Computed values

We ran DFT-LDA on Zn₂MgO₃ in C2/m (-0.8% uniaxial strain along [100]) and found that its average electron effective mass is 0.25 m0. When Ti₂ScKO₆ in Amm2 is calculated with PBE+U, the average electron effective mass is 1.17 m0. We ran r2SCAN meta-GGA on AlTaO4 in Cmc21 (+1.5% biaxial strain in the (001) plane, other dimensions held) (remark: doubtful) and found that its average electron effective mass is 2.09 m0. We ran revPBE on NaY3S3TeSe in P-6 (remark: doubtful) and found that its average electron effective mass is 1.14 m0. When SnZr₂Ba₃O₉ in Pmm2 (on the lattice of Ba3Ti2SnO9) is calculated with GGA-PBEsol, the average electron effective mass is 0.49 m0. When ZnBeO₂ in I4̄2d is calculated with vdW-DF-cx, the average electron effective mass is 0.35 m0. We ran GLLB-SC on Al6P3As2Sb in C2 (+3.6% shear strain between [010] and [001]) and found that its average electron effective mass is 0.30 m0. We ran DFT-LDA on cubic cesium antimonide and found that its average electron effective mass is 0.39 m0. When SnSiSe₄ in I4̄ is calculated with GGA-PBE, the average electron effective mass is 0.81 m0. We ran GGA-PBE on Ag5PS4Cl2 in Amm2 (+0.8% biaxial strain in the (010) plane) and found that its average electron effective mass is 0.24 m0. We ran DFT-LDA on NbTaLi₂O₆ in R3̄ (-3.6% uniaxial strain along [0001]) and found that its average electron effective mass is 0.60 m0. We ran PW91 on CdSiCS in P3m1 (-1% uniaxial strain along [0001]) and found that its average electron effective mass is 0.32 m0. When SnSi₄C₅ in Imm2 is calculated with GGA-PBEsol, the average electron effective mass is 0.29 m0. When SnBaN₂C₂S₂Cl₂ in Pm is calculated with GGA-PBEsol, the average electron effective mass is 0.86 m0. When NbAlPb₂O₆ in Pmm2 (+1.5% biaxial strain in the (001) plane, other dimensions held) is calculated with DFT-LDA (remark: doubtful), the average electron effective mass is 0.69 m0. We ran GLLB-SC on Zn₃S₂Se in P3m1 (-2.4% biaxial strain in the (11-20) plane) and found that its average electron effective mass is 0.17 m0.